DFT results

Within DFT (r2SCAN), O located at the Σ5 (001) twist grain boundary of fcc Ir (one segregated atom for every 0.74 nm² of boundary) (remark: not checked against measurements) is found to have a solute energy at the fracture surface, left in place after cleavage, relative to substitutional solution in bulk Ir (negative = segregates) of -3.39 eV.